First-principles data

[PBEsol] SnPbO3 [Amm2], -2.4% biaxial strain in the (001) plane: electron band mass = 0.27 mₑ